rev-vdW-DF2 run on AlCl3/TiN(100) adsorption system with a bare substrate, associative (non-dissociative) adsorption at 0.86 nm⁻² finished: d_min(Al_ads-N_surf) = 1.87 Å